Simulation summary

Task: estimate the DFT-PBEsol result for a W monomer at a close-packed step on Cu(100) (remark: the same calculation in r2SCAN+rVV10 missed its lab check on barriers; the adatom is metastable, as it's lower once it enters or rearranges the surface; functionals disagree on its spin).
Answer: activation energy for adatom hopping on the upper terrace 0.419 eV, energy barrier for hops parallel to the step, at its lower edge 0.482 eV, step-down diffusion barrier via the hopping mechanism, relative to the upper-edge site 1.426 eV, Ehrlich-Schwoebel (ES) barrier, hopping mechanism, as descent saddle minus terrace saddle 1.125 eV, descent saddle-point energy for the exchange mechanism, relative to the upper-edge adsorption site 0.270 eV and Ehrlich-Schwoebel (ES) barrier, exchange mechanism, as descent saddle minus terrace saddle -0.031 eV